{"compound": "Sn4GeSi3", "space_group": "Amm2", "system": "neutral Sn vacancy (next to 2 Si and 2 Sn), 32-atom cell", "method": "r2SCAN", "average outward displacement of the defect's nearest neighbors [Å]": -0.168, "largest host-atom relaxation distance [Å]": 0.496}
{"compound": "CaLaSe2", "space_group": "P4/mmm", "system": "neutral Ca-on-La antisite, simulation box of 32 atoms", "method": "r2SCAN", "average outward displacement of the defect's nearest neighbors [Å]": -0.053, "largest host-atom relaxation distance [Å]": 0.056}
{"compound": "Au2In2BiSb", "space_group": "P-4m2", "system": "neutral In vacancy (site 1 of 2), 24-atom cell", "method": "r2SCAN", "average outward displacement of the defect's nearest neighbors [Å]": 0.067, "largest host-atom relaxation distance [Å]": 0.255}
{"compound": "Co2NiCuAl4", "space_group": "P4/mmm", "system": "neutral Ni-on-Cu antisite, simulation box of 32 atoms", "method": "PBEsol", "average outward displacement of the defect's nearest neighbors [Å]": -0.025, "largest host-atom relaxation distance [Å]": 0.025}
{"compound": "La3ScO6", "space_group": "R-3", "system": "neutral O-site vacancy (next to 1 Sc), simulation box of 40 atoms", "method": "r2SCAN", "average outward displacement of the defect's nearest neighbors [Å]": 0.065, "largest host-atom relaxation distance [Å]": 0.078}
{"compound": "IrAgCu2Al4", "space_group": "P3m1", "system": "neutral Al-on-Cu antisite (13-fold site), simulation box of 32 atoms", "method": "r2SCAN", "average outward displacement of the defect's nearest neighbors [Å]": 0.029, "largest host-atom relaxation distance [Å]": 0.062}
{"compound": "PbCd3SeTe3", "space_group": "Pmm2", "system": "neutral Te-on-Se antisite, simulation box of 32 atoms", "method": "HSE06", "average outward displacement of the defect's nearest neighbors [Å]": 0.162, "largest host-atom relaxation distance [Å]": 0.239}
{"compound": "ordered Ta0.5Nb1.5C", "space_group": "Pmn21", "system": "neutral Nb-site vacancy (site 1 of 3), simulation box of 24 atoms", "method": "r2SCAN", "average outward displacement of the defect's nearest neighbors [Å]": 0.021, "largest host-atom relaxation distance [Å]": 0.092}